Computed values

Formula; Space group; Theory; Cell volume per atom [Å3/atom]
cadmium zinc selenide (CdZn3Se4); P-43m, #215; r2SCAN+rVV10; 24